Computed values

GaN, nearest-neighbor H_i–Sc_Ga pair, M_tot = 1 μ_B at q = 0, M_tot = 0 μ_B at q = -1
functional: r2SCAN meta-GGA
remark: one charge is never the lowest (negative U); the pair isn't bound at some charges; such values missed their lab check
relaxation energy (charge 0, from the geometry of charge -1): 0.65 eV
Huang Rhys factor (charge 0, from the geometry of charge -1): 16
effective phonon energy (charge 0, along the 0/-1 configuration coordinate): 36 meV
relaxation energy (charge -1, from the geometry of charge 0): 0.93 eV
Huang Rhys factor (charge -1, from the geometry of charge 0): 19
effective phonon energy (charge -1, along the 0/-1 configuration coordinate): 44 meV

monoclinic HfO2 (space group P21/c), Mo_Hf, M_tot = 2 μ_B at q = -2, M_tot = 1 μ_B at q = -3
functional: HSE06 hybrid DFT
remark: one charge is never the lowest (negative U); such values missed their lab check
relaxation energy (charge -2, from the geometry of charge -3): 1.37 eV
Huang Rhys factor (charge -2, from the geometry of charge -3): 50
effective phonon energy (charge -2, along the -2/-3 configuration coordinate): 23 meV
effective phonon energy (charge -3, along the -2/-3 configuration coordinate): 26 meV

quartz (SiO2) (space group P3221), Au_Si, M_tot = 0 μ_B at q = -1, M_tot = 1 μ_B at q = -2
functional: HSE06 hybrid DFT
remark: a lower electronic state was found; such values missed their lab check
relaxation energy (charge -1, from the geometry of charge -2): 1.99 eV
relaxation energy (charge -2, from the geometry of charge -1): 2.20 eV

beta-Si3N4 (space group P63/m), vacancy of N, on the N site with 3 Si neighbours at a mean 1.74 Å, net spin 0 μB at charge -1 and 1 μB at charge -2, in a metastable form at charge -2
functional: DD-r²SCAN
remark: such values missed their lab check
relaxation energy (charge -1, from the geometry of charge -2): 0.94 eV
Huang Rhys factor (charge -1, from the geometry of charge -2): 14
effective phonon energy (charge -1, along the -1/-2 configuration coordinate): 60 meV
relaxation energy (charge -2, from the geometry of charge -1): 0.84 eV
Huang Rhys factor (charge -2, from the geometry of charge -1): 13
effective phonon energy (charge -2, along the -1/-2 configuration coordinate): 57 meV

Si, nearest-neighbor C_Si–Au_Si pair, M_tot = 0 μ_B at q = +1, M_tot = 1 μ_B at q = 0
functional: DD-r²SCAN
remark: such values missed their lab check
relaxation energy (charge +1, from the geometry of charge 0): 0.09 eV
Huang Rhys factor (charge +1, from the geometry of charge 0): 4.5
effective phonon energy (charge +1, along the +1/0 configuration coordinate): 20 meV
relaxation energy (charge 0, from the geometry of charge +1): 0.10 eV
Huang Rhys factor (charge 0, from the geometry of charge +1): 4.7
effective phonon energy (charge 0, along the +1/0 configuration coordinate): 21 meV

4H-SiC, Ir_Si, Si(h) site, total magnetization 1 μ_B (q = 0) and 2 μ_B (q = -1)
functional: HISS
remark: such values missed their lab check
relaxation energy (charge 0, from the geometry of charge -1): 0.33 eV
Huang Rhys factor (charge 0, from the geometry of charge -1): 4.7
effective phonon energy (charge 0, along the 0/-1 configuration coordinate): 60 meV
relaxation energy (charge -1, from the geometry of charge 0): 0.33 eV
Huang Rhys factor (charge -1, from the geometry of charge 0): 4.6
effective phonon energy (charge -1, along the 0/-1 configuration coordinate): 62 meV

monoclinic ZnGaInO4 (space group P2/m), nearest-neighbor H_i–v_O pair, cation-ordered structure, O site coordinated by 3 In + 1 Zn, average distance 2.12 Å, total magnetic moment 1 μB for q = +2 and 0 μB for q = +1, metastable configuration for q = +1
functional: HISS
remark: one charge is never the lowest (negative U); the pair isn't bound at some charges; such values missed their lab check
relaxation energy (charge +2, from the geometry of charge +1): 1.47 eV
relaxation energy (charge +1, from the geometry of charge +2): 1.04 eV